When a free-standing (-111) film of 6 cation layers cut from monoclinic (P21/c) Hf0.5Zr0.5O2 (Hf and Zr in alternate planes, bare, doped with 2 In for Hf and 1 O vacancy per 44 Å² cell, dopants in the second cation layer) is calculated with r²SCAN+rVV10 (remark: this method missed its lab check; includes a move of the O vacancy to the surface), the In segregation energy relative to the film center, negative when favorable is -0.336 eV per In.

We ran LDA on r²SCAN+rVV10 geometries on a (10-10)-cut slab of B4 (wurtzite, P63mc) ZnO with 6 cationic layers and vacuum on both sides (2×1 cell, bare, 1 In on Zn sites and 1 N on O sites per 34 Å² cell, dopants in the outermost cation layer) (remark: the same calculation in r2SCAN+rVV10 missed its lab check) and found that its In segregation energy relative to the film center, negative when favorable is -0.531 eV per In.